Calculated properties

PBEsol ΔSCF on r2SCAN+rVV10 geometries run on clean RuAl(110) surface, Ru atom (bonded to 7 C, and to 2 Al of the surface) of intact adsorbed tricarbonyl(2,3-dimethylbutadiene)ruthenium, adsorbed at a surface density of 1.00 × 10¹⁴ per cm² (remark: not checked against measurements; at best metastable, as a reacted form is lower; less sure for a transition metal in a compound) finished: core-level Ru 3d5/2 binding-energy shift (relative to Ru bonded to 7 C in gaseous Ru(dmbd)(CO)3, after adding the adsorbate-free surface's work function) = -2.22 eV